Calculated properties

- C15 Al2Dy: DFT (r2SCAN) C11 192 GPa, C12 35.2 GPa, C44 60.6 GPa
- CuGaGeTi (space group P4/nmm): DFT (r2SCAN) bulk modulus B 123 GPa
- C4H16CaCl2N8O4 (space group P21/c): r²SCAN+rVV10 average QTAIM charge of Ca 1.65 e, average QTAIM charge of C 2.04 e, average QTAIM charge of O -1.32 e, average QTAIM charge of N -1.31 e, average QTAIM charge of H 0.47 e, average QTAIM charge of Cl -0.79 e
- MoO5U (space group C2/c): r²SCAN+U total magnetic moment per atom 0.3 μB/atom